| Formula | Space group | Theory | Result |
|---|---|---|---|
| LaRhF₆ | Fm3̄m | r2SCAN meta-GGA | rigidity modulus 28.7 GPa; Young's modulus E 77.2 GPa; Poisson's ratio 0.35; ρ 3.73 g/cm3; bulk modulus of elasticity 83.5 GPa; universal anisotropy index A^U 10 |
| KGaGe₂F₈ | P1̄ | r²SCAN+rVV10 shifted to the HSE06 gap | principal refractive index at 589 nm (32° from b) 1.57; index of refraction at 589 nm along a principal axis tilted 36° from a 1.61; refractive index at 8° from [001] at a wavelength of 589 nm 1.69 |
| Ba₃Y₂O₅F₂ | I4/mmm | r2SCAN meta-GGA | E(VB) − E(VB−1) 0.00 eV |
| Rh₂AgB | R3̄m | r2SCAN meta-GGA | Rh 4d partial density of states at the Fermi level per eV per Rh atom 0.77; Ag 4d partial density of states at the Fermi level per eV per Ag atom 0.061; B 2p partial density of states at the Fermi level per eV per B atom 0.095 |
| Ni₅Zn₄Ga | P4/mmm | r2SCAN meta-GGA | D(EF) 0.38 per eV per atom |
| TbAu₂Si₂ | I4/mmm | r2SCAN meta-GGA | Tb 5d partial density of states at the Fermi level per eV per Tb atom 0.38; Au 5d partial density of states at the Fermi level per eV per Au atom 0.075; Si 3p partial density of states at the Fermi level per eV per Si atom 0.21 |
| Ti4CN3 | R-3m | r2SCAN meta-GGA | ρλ along the worst axis 10.2 ×10⁻¹⁶ Ω m² |
| vacancy-ordered double perovskite K2PdCl6 | Fm-3m | r²SCAN shifted to the HSE06 gap | long-wavelength index of refraction 2.03; optical dielectric constant 4.14; 589 nm refractive index 2.22; direct absorption edge (α = 1 μm⁻¹) 2.82 eV; calculated excess of the optical onset over the energy gap 0.58 eV; direct absorption edge (α = 10 μm⁻¹) 2.96 eV |